First-principles data

According to rev-vdW-DF2, Pb3GeSe4 [I4/mmm] has a ΔHf of -0.46 eV atom⁻¹.